Simulation summary

ZrWSe2Te2 (space group P-3m1, no. 164) by v2-sregTM => calculated band gap 0.0 eV
mercuric cyanamide (space group P21/c, no. 14) by rev-vdW-DF2 => calculated band gap 1.8 eV
La2Cu2O5 (space group Pbam), +1.2% biaxial strain in the (001) plane by HSE12s+SOC => calculated band gap 0.0 eV
GeBi2Sb2Te7 (space group P-3m1) by LDA => calculated band gap 0.3 eV
Ge6TiTe8 (space group R-3, no. 148) by r2SCAN+rVV10 => calculated band gap 0.7 eV
Fe-Sn compound Fe5Sn (space group C2/m, no. 12), no spin by PBEsol => calculated band gap 0.0 eV
CuAgN2C2O2 (space group P-1, no. 2), P-1 order with 100% unlike pairs by r2SCAN+D3(BJ) => calculated band gap 2.1 eV
Sr2IrPt3In4 (space group P-4m2), at 6 GPa by LDA => calculated band gap 0.0 eV
In4BiAs2Sb (space group P-4m2) by LDA => calculated band gap 0.0 eV
C3H5N3O8 (space group Cmc21, no. 36) by r2SCAN+D3(BJ) => calculated band gap 4.0 eV
CFN (space group I4mm, no. 107), at 2 GPa by DD-PBE0 => calculated band gap 10.6 eV
Ba2P2O5 (space group P4/mmm, no. 123), on the lattice of Ba2V2O5 by r2SCAN-L => calculated band gap 0.0 eV
Ba2SrY3Ag3Sn3 (space group Imm2, no. 44), +2% biaxial strain in the (100) plane, other dimensions held by HSE06 => calculated band gap 0.0 eV
strontium calcium scandium oxide SrCa2Sc4O9 (space group R32, no. 155) by evGW0@r2SCAN => calculated band gap 6.2 eV
Au-Ag-In compound Au4Ag2In3 (space group C2/m, no. 12) by HSEsol+SOC => calculated band gap 0.0 eV
Zr-Ti-V compound ZrTi2V (space group P4/mmm, no. 123) by r2SCAN => calculated band gap 0.0 eV
NbRuMo6 (space group P4/mmm) by r2SCAN => calculated band gap 0.0 eV
Ni2Se3S (space group C2/m, no. 12) by r2SCAN-L => calculated band gap 0.0 eV
Pt4Ag2InGa (space group P4/mmm) by MS-B86bl => calculated band gap 0.0 eV
Ba2PtCuAl4 (space group Amm2) by HSE06 => calculated band gap 0.0 eV
Mn-Ni-Zn compound MnNiZn6 (space group I4/mmm, no. 139), at 6 GPa by r2SCAN+rVV10 => calculated band gap 0.0 eV
YHf3N4 (space group P63/mmc) by HSE06 => calculated band gap 0.0 eV
Cd3Hg2S4Se (space group I-4m2, no. 119) by LDA => calculated band gap 0.0 eV
tantalum niobium tungsten carbide Ta3NbW2C3 (space group P3m1, no. 156), P3m1 order with 0% unlike pairs by HSE06 => calculated band gap 0.0 eV
LiF2H (space group R-3m, no. 166), +4.5% biaxial strain in the (11-20) plane by GW (G₀W₀@PBEsol) => calculated band gap 12.2 eV
Ti2C (space group P-3m1), on the lattice of Zr2C by AM05 => calculated band gap 0.0 eV
In-Ga compound InGa2 (space group I4/mmm, no. 139), +2% uniaxial strain along [100] by HSE06 => calculated band gap 0.0 eV
Rh-Cu compound RhCu7 (space group Fm-3m, no. 225), +2% biaxial strain in the (001) plane by HSE06 => calculated band gap 0.0 eV
Fe-Pd-Ni compound Fe4Pd3Ni (space group I4/mmm, no. 139), +1.6% biaxial strain in the (001) plane by vdW-DF-cx => calculated band gap 0.0 eV
C2N2Te3 (space group Pnma), +1.2% biaxial strain in the (100) plane by HSE06+D3(BJ) => calculated band gap 2.3 eV
Y-Ni compound Y2Ni3 (space group Cmce, no. 64), on the lattice of Sc2Ni3 by PBEsol => calculated band gap 0.0 eV
C4O2Te4 (space group P21/c) by LDA => calculated band gap 1.5 eV